DFT results

* gas-phase dissociative electron attachment e⁻ + SiEt(OMe)2 → SiEt(OMe)⁻ + OCH3: r²SCAN-D4//ωB97X-D3(BJ) (remark: not checked against measurements) minimum energy thermochemically required for the reaction at 0 K 3.03 eV
* Ru in place of one N atom in the top plane of the N-terminated ε-TaN(10-11) surface: RPBE on rescaled rev-vdW-DF2 geometries (remark: the same calculation in rev-vdW-DF2 missed its lab check on pure metals) substitution energy (Ru taken from solid Ru, N returned to gaseous NH3 minus 3/2 H2) 1.69 eV, segregation energy relative to the equivalent site 4.8 Å below the surface (negative if this site is favored) -4.39 eV
* Mo3Si (Pm-3n, no. 223), diffusion of interstitial fluorine: PBEsol on rescaled r²SCAN geometries (remark: not checked against measurements) activation barrier for 3D migration neglecting zero-point vibrational energy 0.23 eV, 3D diffusion barrier with r2SCAN zero-point correction 0.22 eV
* CH3F adsorbed on Rh(211): optB88-vdW//rev-vdW-DF2 (remark: the same calculation in rev-vdW-DF2 missed its lab check on binding energies) ΔG of adsorption at 200 °C and a pressure of 10 Pa, harmonic adsorbate model 0.61 eV, ΔG of adsorption at 300 °C and a pressure of 10 Pa, harmonic adsorbate model 0.80 eV, ΔG of adsorption at 400 °C and a pressure of 10 Pa, harmonic adsorbate model 0.99 eV
* ZnInGaO4 (R3m, no. 160), platinum incorporated on the zinc sublattice: r²SCAN with HSE06 band edges (remark: spin-orbit coupling matters here, and is left out; less sure for a partly filled d or f shell; an unsure finite-size correction; the host's gap may be too narrow) ε(3+/2+) − E_v 0.48 eV, E_c − ε(3+/2+) 2.54 eV
* bixbyite In2O3, pair made of carbon incorporated on the oxygen sublattice and hydrogen at an interstitial site, charge -1, C1 symmetry, local vibrational mode: the 2nd highest of 4, a bend or wag of H across its bond to C: r2SCAN wave number within the harmonic approximation 922 cm-1
* amorphous HfO2 with 6.7 OH/nm², reaction Ru(dmpd)2 → Ru(dmpd)* + dmpd* (Ru(dmpd)2 = bis(2,4-dimethylpentadienyl)ruthenium), 1.19 nm² slab cell, gas phase at 10 Pa: transition-state theory on r²SCAN+rVV10 (remark: this method missed its lab check on sticking probabilities; a lower path may exist; crowded by its periodic images; one patch of a glass that a learned potential made; other bonds change too; the saddle may be that of another motion; with estimated vibrations) log10 of the pre-exponential factor for the reaction from the adsorbed state in s⁻¹ at 250 °C 12.5, decadic logarithm of the rate coefficient in s⁻¹ for reaction out of the adsorbed state at 250 °C -16.2
* La2Au (Pnma), r2SCAN structure, axes b < a < c: PBEsol average Fermi velocity 2.98 ×10⁵ m/s